Calculated properties

[PBEsol] orthorhombic tantalum tungsten nitride (TaWN2) (space group Pmm2, orthorhombic), As_N defect (next to 6 Ta), 1-in-12 replacement: D(E) averaged from about 0.4 eV below to about 0.4 eV above E_F = 0.370 states/eV per atom